formula & system & functional & remark & result \\
\hline
otherwise H-terminated Si(001)-2×1 & band of the antisymmetric deformation of SiH3 bonded to Ge (2 modes per cell) at the reacting site after the step SiH3CH3(g) → SiH3* + CH3* (at neighbouring atoms of two dimers in one row (bare Ge and bare Ge)), 2.4 nm² cell & PBEsol & not checked against measurements; the product may have lower forms; rough, from few k-points & infrared intensity (per cell, summed over both in-plane directions) 120 km/mol \\
α-cristobalite SiO2(101) with 4.9 single silanols per nm² & band of the rock of CH3 bonded to In (mixed with the motion of the slab's own bonds; 4 modes per cell) at the reacting site after the step O-H* + InMe3 → O-InMe2* + CH4, 1.6 nm² cell & rev-vdW-DF2 & not checked against measurements; the product may have lower forms; less sure, as it couples to atoms that were held & infrared intensity (per cell, field normal to the surface) 62 km/mol \\